## trigonal TiSiC2 in #156, under 12 GPa
HSE06 results
calculated electronic band gap: 1.64 eV

## tetragonal Ca2AgZn in #123
r2SCAN+SOC results
average volume per atom: 24.7 Å³ per atom

## cubic RhNiZn2 in #225
HSE06 results
density of states N(E) averaged over approximately EF ± 0.2 eV: 0.261 states/eV per atom
average Fermi velocity: 7.119 10⁵ m/s

## K3TaSe3S in Cm
HSE06 results
E_f: -1.26 eV atom⁻¹

## cubic MgIn3O in #221
MACE-MPA-0 (machine-learned potential) results
E_f: -0.35 eV atom⁻¹

## TmBi2O4Br in P4/mmm, -1.5% biaxial strain in the (001) plane
PBEsol+U results
remark: doubtful: the run may have ended in a false, metastable or unconverged electronic or spin state
density of states N(E) averaged over approximately EF ± 0.2 eV: 0.596 states/eV per atom
degree of spin polarisation around EF: -92.00 %
largest local magnetic moment (spin contribution): 1.823 μ_B

## LaAgW2O8 in I-4
r²SCAN results
remark: doubtful
hole effective mass mh* harmonically averaged over directions: 6.378 m₀

## monoclinic KRbMg3GeP4 in #3, -2.4% [001] uniaxial strain
r²SCAN results
frequency of the lowest Γ-point optical mode (negative values denote imaginary frequencies): 57.80 cm-1

## chalcopyrite CuBS2
r²SCAN results
frequency of the lowest Γ-point optical mode (negative values denote imaginary frequencies): 103.8 cm-1
direction-averaged lattice contribution to the thermal conductivity at 300 K: 11.93 W m⁻¹ K⁻¹
lattice thermal conductivity perpendicular to the c axis at 300 K: 11.31 W m⁻¹ K⁻¹
lattice thermal conductivity in the c direction at 300 K: 13.18 W m⁻¹ K⁻¹
direction-averaged lattice contribution to the thermal conductivity at 300 K with every element isotopically pure: 12.10 W m⁻¹ K⁻¹

## LiNaNb2S6 in Pmm2
GGA-PBEsol results
remark: doubtful: the gap is so narrow that the bands may be inverted
conduction-band effective mass: 0.21 m₀

## Ge4SSeTe2 in R-3m
HSE06 results
calculated electronic band gap: 0.51 eV

## trigonal FeCoTe2 in #164
PET-OMat-S (machine-learned potential) results
maximum phonon frequency at Γ (simulation cell): 216.9 cm-1
mixing enthalpy with respect to P63/mmc CoTe and P63/mmc FeTe: 17.95 meV per atom

## orthorhombic Bi4Te3S3 in #31
PET-OMAD-S+D3(BJ) (machine-learned potential) results
remark: doubtful: it relaxed to a cell whose proportions differ from the given one's by over 8%
average volume per atom: 27.7 Å³ per atom

## RbNa5H6 in P-62m
r²SCAN results
crystallographic density Dx: 1.764 g/cm3
nearest-neighbor distance averaged over all atoms: 2.346 Å
unit-cell edge length a: 6.061 Å
cell parameter along the c axis: 6.112 Å
average distance between Na and its 6 nearest neighbours: 2.501 Å
average distance between Rb and its 6 nearest neighbours: 2.723 Å

## rhombohedral In2Ga3As3Bi2 in #160
rMS-RPBEl results
remark: doubtful: the cell isn't fully relaxed
density of states N(E) averaged over approximately EF ± 0.2 eV: 0.126 states/eV per atom

## hexagonal ZrO in P-62m
SevenNet-0 (machine-learned potential) results
frequency of the lowest Γ-point optical mode (negative values denote imaginary frequencies): 108.1 cm-1